Simulation summary

With r2SCAN, we obtain for the Ni-doped Σ3 (110) twist grain boundary of bcc Mo (substituted for Mo, areal solute concentration 4.75 atoms/nm²) a smallest distance between an nickel atom and any molybdenum atom of 2.56 Å, a shortest Ni–Ni interatomic distance of 2.73 Å, a Bader charge qB of the Ni impurity of -0.41 e and a change in grain boundary normal expansion with respect to the clean boundary of -0.17 Å.